Calculated properties

Task: estimate the ωB97M-V//ωB97X-D3(BJ) result for the gas-phase dissociative ionization e⁻ + W(CO)(N2) → W(CO) + N2⁺ + 2 e⁻ (remark: not checked against measurements; unsure, as CCSD(T) disagrees; a ground state's spin is unsure).
Answer: thermodynamic energy threshold E_thr at 0 K 16.68 eV

Q: What does B2GP-PLYP-D3(BJ)//ωB97X-D3(BJ) give for the gas-phase ion-pair formation e⁻ + AlH2(NEtMe) → AlH(NEtMe)⁺ + H⁻ + e⁻ (remark: not checked against measurements)?
A: The thermodynamic energy threshold E_thr at 0 K is 9.29 eV.

Task: estimate the PBE0-D3(BJ)//ωB97X-D3(BJ) result for the gas-phase dissociative electron attachment e⁻ + MeOCH2CH2OMe → CH3OCH2CH2O⁻ + CH3 (parent molecule: 1,2-dimethoxyethane) (remark: not checked against measurements).
Answer: thermodynamic energy threshold E_thr at 0 K 1.60 eV

Q: What does ωB97M-V//ωB97X-D3(BJ) give for the gas-phase dissociative ionization e⁻ + PCl2(NEt2) → PCl2 + NEt2⁺ (rearranged) + 2 e⁻ (remark: not checked against measurements)?
A: The thermodynamic energy threshold E_thr at 0 K is 8.21 eV.

Q: What does CCSD(T)//ωB97X-D3(BJ) give for the gas-phase dissociative electron attachment e⁻ + GeH2(iPr) → GeH(iPr)⁻ + H (remark: not checked against measurements)?
A: The thermodynamic energy threshold E_thr at 0 K is 1.50 eV.

Q: What does B2GP-PLYP-D3(BJ)//ωB97X-D3(BJ) give for the gas-phase ion-pair formation e⁻ + AuMe3 → AuMe2⁻ + CH3⁺ + e⁻ (remark: not checked against measurements)?
A: The thermodynamic energy threshold E_thr at 0 K is 8.83 eV.

Task: estimate the B2GP-PLYP-D3(BJ)//ωB97X-D3(BJ) result for dissociative electron capture by gaseous CF2I2 to give CF2I⁻ and atomic iodine (remark: not checked against measurements).
Answer: thermodynamic energy threshold E_thr at 0 K -0.41 eV

Task: estimate the CCSD(T)//ωB97X-D3(BJ) result for the gas-phase dissociative electron attachment e⁻ + CrOF2 → CrOF⁻ + F (remark: not checked against measurements; some of this molecule's thresholds have a large triples correction).
Answer: thermodynamic energy threshold E_thr at 0 K 3.62 eV

Task: estimate the PBE0-D3(BJ)//ωB97X-D3(BJ) result for the gas-phase dissociative electron attachment e⁻ + W(CO)2(N2) → W(CO)2⁻ + N2 (remark: not checked against measurements).
Answer: thermodynamic energy threshold E_thr at 0 K -0.09 eV

Q: What does CCSD(T)//ωB97X-D3(BJ) give for the gas-phase dissociative ionization e⁻ + SiMe3(OH) → SiMe2(OH)⁺ + CH3 + 2 e⁻ (remark: not checked against measurements)?
A: The thermodynamic energy threshold E_thr at 0 K is 10.17 eV.

Task: estimate the B2GP-PLYP-D3(BJ)//ωB97X-D3(BJ) result for the gas-phase ion-pair formation e⁻ + SiCl3(NEtMe) → SiCl2(NEtMe)⁺ + Cl⁻ + e⁻ (remark: not checked against measurements).
Answer: thermodynamic energy threshold E_thr at 0 K 7.68 eV

Q: What does ωB97M-V//ωB97X-D3(BJ) give for the gas-phase ion-pair formation e⁻ + GaEt2Cl → GaEt2⁺ + Cl⁻ + e⁻ (remark: not checked against measurements)?
A: The thermodynamic energy threshold E_thr at 0 K is 6.90 eV.

Q: What does PBE0-D3(BJ)//ωB97X-D3(BJ) give for the gas-phase dissociative electron attachment e⁻ + SiMe2(OH) → SiMe2⁻ + OH (remark: not checked against measurements)?
A: The thermodynamic energy threshold E_thr at 0 K is 3.81 eV.

Task: estimate the B2GP-PLYP-D3(BJ)//ωB97X-D3(BJ) result for the gas-phase ion-pair dissociation e⁻ + RhClBr → RhBr⁺ + Cl⁻ + e⁻ (remark: not checked against measurements).
Answer: thermodynamic energy threshold E_thr at 0 K 8.13 eV

Task: estimate the r2SCAN-D4//ωB97X-D3(BJ) result for the gas-phase ion-pair formation e⁻ + TeMe(NHMe) → TeMe⁻ + NHMe⁺ (rearranged) + e⁻ (remark: not checked against measurements).
Answer: thermodynamic energy threshold E_thr at 0 K 6.32 eV

Q: What does PBE0-D3(BJ)//ωB97X-D3(BJ) give for the gas-phase dissociative ionization e⁻ + Hf(OMe)4(PH3) → Hf(OMe)4⁺ + PH3 + 2 e⁻ (remark: not checked against measurements)?
A: The thermodynamic energy threshold E_thr at 0 K is 9.05 eV.